{"formula": "MgCr2SnSe6", "sg": "R3, #146", "xc": "r2SCAN shifted to the HSE06 gap", "refractive index at long wavelengths": 3.40, "electronic permittivity": 11.5, "refractive index at 589 nm": 3.63, "birefringence at long wavelengths": 0.063, "birefringence at 589 nm": 0.163, "onset of direct absorption at 1 per μm [eV]": 1.31}
{"formula": "LaPd2Pt", "sg": "P4/mmm", "xc": "DFT (r2SCAN)", "volume [Å³ per atom]": 18.6}
{"formula": "CuPd3F9", "sg": "Cc, #9", "xc": "DFT (r2SCAN)", "distance to the next valence band of its spin [eV]": 0.00}
{"formula": "Tl4UO5", "sg": "I4/m", "xc": "DFT (r2SCAN)", "energy above hull [meV/atom]": 0.0, "cohesive energy [eV/atom]": 4.62, "density [g/cm³]": 9.59, "formation energy with spin-orbit coupling [eV/atom]": -1.783}